First-principles data

[PBEsol] NiAs-type titanium arsenide, +0.8% biaxial strain in the (0001) plane: lattice constant a = 3.641 Å, lattice constant c = 6.018 Å, density = 5.903 g/cm³, mean distance to the nearest neighbour = 2.585 Å, shortest distance from As to its first shell of neighbours = 2.585 Å, longest distance from As to its first shell of neighbours = 2.585 Å [experiment: unstrained TiAs (β, NiAs type, P63/mmc): a = 3.64, c = 6.15 Å]
[PBE] δ-tungsten mononitride: lattice constant a = 2.866 Å, lattice constant c = 2.905 Å, density = 15.89 g/cm³, mean distance to the nearest neighbour = 2.202 Å, shortest distance from W to its first shell of neighbours = 2.202 Å, longest distance from W to its first shell of neighbours = 2.202 Å [experiment: a = 2.893, c = 2.826 Å (delta, hexagonal), density = 15940 kg/m³ (hexagonal)]
[PBEsol] Fe₂GaP (space group No. 4), +1.5% biaxial strain in the (001) plane: lattice constant a = 4.572 Å, lattice constant b = 4.556 Å, lattice constant c = 4.451 Å, density = 7.623 g/cm³, mean distance to the nearest neighbour = 2.245 Å, shortest distance from Ga to its first shell of neighbours = 2.378 Å
[PBE+D3(BJ)] AsBr₄Cu (space group No. 12), at 0.5 GPa: lattice constant a = 12.28 Å, lattice constant b = 3.749 Å, lattice constant c = 6.661 Å, density = 5.009 g/cm³, mean distance to the nearest neighbour = 2.633 Å, shortest distance from Br to its first shell of neighbours = 2.597 Å
[rev-vdW-DF2] Se₄TaW (space group No. 187), +1% biaxial strain in the (0001) plane: lattice constant a = 3.410 Å, lattice constant c = 12.92 Å, density = 8.689 g/cm³, mean distance to the nearest neighbour = 2.582 Å, shortest distance from Ta to its first shell of neighbours = 2.598 Å, longest distance from Ta to its first shell of neighbours = 2.598 Å [experiment: unstrained W0.50Ta0.50Se2 (alloy, CdCl2 type, R-3m): density = 8.999 g/cm³ (powder, X-ray density)]
[PBE+U] Fe₂In₃MnO₉ (space group No. 63): lattice constant a = 10.21 Å, lattice constant b = 5.893 Å, lattice constant c = 12.20 Å
[PBE+D3(BJ)] HfSeTe (space group P3m1): lattice constant a = 3.798 Å, lattice constant c = 6.381 Å, density = 8.020 g/cm³, mean distance to the nearest neighbour = 2.735 Å
[PBE] GeHfNiSi (space group No. 6), +1.2% biaxial strain in the (001) plane: lattice constant a = 6.201 Å, lattice constant b = 3.104 Å, lattice constant c = 6.661 Å, density = 8.751 g/cm³, mean distance to the nearest neighbour = 2.473 Å, shortest distance from Si to its first shell of neighbours = 2.324 Å